Simulation summary

InPdZrSc (space group P4mm) was studied in r²SCAN, where its NN Sc–Pd separation equals 2.77 Å, its NN Zr–Pd separation equals 2.96 Å and its NN Zr–In separation equals 3.11 Å. Ba2Si2Te5 (space group Pna21) was studied in r²SCAN+rVV10, where its V/N equals 33.7 Å^3/atom. Within r²SCAN, Ir3MnTi4 (space group I4/mmm) is found to have a lightness (L*) of 81, a redness (a*) of -4, a CIELAB yellow-blue coordinate b* of 0.00 and a C* (CIELAB color) of 4. Cs2LiNdB2O6 (space group Pbcm) was studied in r²SCAN shifted to the HSE06 gap (remark: 4f levels left out), where its photon energy at which the direct absorption coefficient reaches 1 μm⁻¹ equals 6.82 eV, its calculated onset–gap separation (E_onset − E_gap) equals 0.48 eV, its photon energy at which the direct absorption coefficient reaches 10 μm⁻¹ equals 7.29 eV, its direct contribution to the absorption coefficient at 589 nm equals 0.00 per μm and its theoretical maximum power conversion efficiency of a 0.5 μm thick solar cell from direct absorption equals 0.0 %. Au3SiBi (space group Pmn21) was studied in r²SCAN, where its ωp equals 3.93 eV, its rms Fermi velocity ⟨v_F²⟩^(1/2) equals 7.89 ×10⁵ m/s, its bulk resistivity × electron mean free path equals 26.8 ×10⁻¹⁶ Ω m², its plasma frequency along the direction where it is lowest equals 3.49 eV, its max. plasma freq. equals 4.69 eV and its ρ0λ along the best axis equals 19.7 ×10⁻¹⁶ Ω m². Within r²SCAN, LaMg2Pd2Sn2 (space group R-3m) is found to have a La 5d contribution to N(EF) in states per eV per La atom of 0.75, a La 4f contribution to N(EF) in states per eV per La atom of 0.10, a Pd 4d contribution to N(EF) in states per eV per Pd atom of 0.25, a Sn 5s contribution to N(EF) in states per eV per Sn atom of 0.021 and a Sn 5p contribution to N(EF) in states per eV per Sn atom of 0.61. HgNpP2O8 (space group C2/m) was studied in r²SCAN+U, where its principal component of the electric field gradient at the phosphorus site equals 0.66 ×10²¹ V/m² and its asymmetry parameter of the electric field gradient at P equals 0.02. Cu11Ba3 (space group Immm) was studied in r²SCAN, where its ωp equals 3.81 eV, its rms Fermi velocity ⟨v_F²⟩^(1/2) equals 5.20 ×10⁵ m/s, its bulk resistivity × electron mean free path equals 18.9 ×10⁻¹⁶ Ω m², its plasma frequency along the direction where it is lowest equals 2.53 eV, its max. plasma freq. equals 4.36 eV and its ρ0λ along the best axis equals 15.2 ×10⁻¹⁶ Ω m². Within r²SCAN, CoLa2Si (space group P21/m) is found to have a La 5d contribution to N(EF) in states per eV per La atom of 0.80, a La 4f contribution to N(EF) in states per eV per La atom of 0.074, a Co 3d contribution to N(EF) in states per eV per Co atom of 0.60 and a Si 3p contribution to N(EF) in states per eV per Si atom of 0.43. Within r²SCAN, Pt6RhLa2B (space group R-3m) is found to have an ωp of 3.72 eV, an rms Fermi velocity ⟨v_F²⟩^(1/2) of 4.06 ×10⁵ m/s, a bulk resistivity × electron mean free path of 15.5 ×10⁻¹⁶ Ω m², a plasma frequency along the direction where it is lowest of 3.69 eV, a max. plasma freq. of 3.73 eV and a ρ0λ along the best axis of 15.0 ×10⁻¹⁶ Ω m². CuIr2Mg3Y3 (space group P-62m) was studied in r²SCAN, where its bulk modulus B equals 87 GPa. Within r²SCAN shifted to the HSE06 gap, La2SrO4 (space group Cmcm) is found to have a zero-frequency electronic refractive index of 1.95, an electronic dielectric constant of 3.80, a n at 589 nm of 1.99, a Δn(λ → ∞) of 0.053, a birefringence (λ = 589 nm) of 0.058 and a reciprocal dispersive power of 36.